r2SCAN+rVV10 predicts that a single Ta adatom on Re(0001) (remark: this method missed its lab check on barriers) has a minimum activation energy for surface diffusion by hopping of 0.235 eV.